First-principles data

reaction MoCl₅(g) + 11/3 SiH₃CH₃(g) → MoSi₂(s) + 5/3 SiCl₃CH₃(g) + 9/2 H₂(g) + 2 CH₄(g) / RPBE//rev-vdW-DF2 (remark: this method missed its lab check, putting depositions too far uphill) / electronic reaction energy -5.36 eV / reaction free energy with each gas at 1 bar (200 °C) -6.83 eV / reaction free energy with each gas at 1 bar (300 °C) -7.12 eV / reaction free energy with each gas at 1 bar (400 °C) -7.42 eV
reaction Pt(CH2CHCH2)2(g) → Pt(s) + 7/4 CH2CCH2(g) + 3/4 CH4(g) / optB88-vdW//rev-vdW-DF2 (remark: this method missed its lab check, putting depositions too far uphill) / electronic reaction energy 0.56 eV / reaction free energy with each gas at 1 bar (200 °C) -0.78 eV / reaction free energy with each gas at 1 bar (300 °C) -1.03 eV / reaction free energy with each gas at 1 bar (400 °C) -1.27 eV
the reaction Sc(Me-amd)3(g) + 1/2 Si2H6(g) → ScSi(s) + 3 C2H4(g) + 6 HCN(g) + 6 H2(g), Me-amd: N,N'-dimethylacetamidinate / rev-vdW-DF2 (remark: this method missed its lab check, putting depositions too far uphill) / electronic reaction energy 14.39 eV / reaction free energy with each gas at 1 bar (200 °C) 3.62 eV / reaction free energy with each gas at 1 bar (300 °C) 1.73 eV / reaction free energy with each gas at 1 bar (400 °C) -0.16 eV
reaction Rh(C2H4)2(acac)(g) + 7 NH3(g) → Rh(s) + 7 HCN(g) + 2 CO(g) + 29/2 H2(g), acac: acetylacetonate / optB88-vdW//rev-vdW-DF2 (remark: this method missed its lab check, putting depositions too far uphill) / electronic reaction energy 17.10 eV / reaction free energy with each gas at 1 bar (200 °C) 3.84 eV / reaction free energy with each gas at 1 bar (300 °C) 1.78 eV / reaction free energy with each gas at 1 bar (400 °C) -0.31 eV
conversion of 5 gaseous MoCl₄ and 32 gaseous SiHCl₃ into solid Mo₅Si₃, 29 gaseous SiCl₄ and 16 gaseous H₂ / RPBE//rev-vdW-DF2 (remark: this method missed its lab check, putting depositions too far uphill) / electronic reaction energy -10.87 eV / reaction free energy with each gas at 1 bar (200 °C) -12.02 eV / reaction free energy with each gas at 1 bar (300 °C) -12.15 eV / reaction free energy with each gas at 1 bar (400 °C) -12.28 eV
the reaction Co(iPr-amd)2(g) + 2 Al(CH3)3(g) → Co(s) + 2 Al(iPr-amd)(CH3)2(g) + 1/2 CH3CH2CH3(g) + 1/2 CH4(g), iPr-amd: N,N'-diisopropylacetamidinate / r²SCAN+rVV10//rev-vdW-DF2 (remark: this method missed its lab check, putting depositions too far uphill) / electronic reaction energy -4.88 eV / reaction free energy with each gas at 1 bar (200 °C) -4.50 eV / reaction free energy with each gas at 1 bar (300 °C) -4.45 eV / reaction free energy with each gas at 1 bar (400 °C) -4.39 eV
reaction WO2Cl2(g) + CH3OH(g) → W(s) + CO2(g) + 2 HCl(g) + H2O(g) / RPBE//rev-vdW-DF2 (remark: this method missed its lab check, putting depositions too far uphill) / electronic reaction energy 1.72 eV / reaction free energy with each gas at 1 bar (200 °C) 0.40 eV / reaction free energy with each gas at 1 bar (300 °C) 0.16 eV / reaction free energy with each gas at 1 bar (400 °C) -0.08 eV
the reaction TiCl4(g) + 12 SiH2I2(g) → TiSi2(s) + 6 SiI4(g) + 4 SiH3Cl(g) + 6 H2(g) / optB88-vdW//rev-vdW-DF2 (remark: this method missed its lab check, putting depositions too far uphill) / electronic reaction energy 0.19 eV / reaction free energy with each gas at 1 bar (200 °C) -0.50 eV / reaction free energy with each gas at 1 bar (300 °C) -0.62 eV / reaction free energy with each gas at 1 bar (400 °C) -0.74 eV